Simulation summary

otherwise Cl-terminated Si(001)-(2×1), reaction GeH3C4H9(g) → GeH2C4H9* + H* (dissociative adsorption) at the two atoms of one dimer (bare Si and bare Si), periodic surface cell, 2.36 nm²
functional: HSE06-D3(BJ)//r2SCAN+rVV10 with a ωB97M-V cluster correction
remark: not checked against measurements
adsorption energy before reaction (negative if bound): -1.17 eV
reaction energy (from the separated reactants to the product): -2.48 eV

silanol-terminated alpha-cristobalite SiO2 (101) surface, 4.9 OH nm⁻², all single silanols, etch step (*NH)2(*O)SiF + H(g) → (*NH)(*O)SiHF + *NH• (H• breaking the Si-N back bond, from the Si side; NH in place of two of the site's O neighbours), 1.63 nm^2 surface supercell
functional: ωB97M-V//r2SCAN+rVV10
remark: not checked against measurements
adsorption energy before reaction (negative if bound): 0.03 eV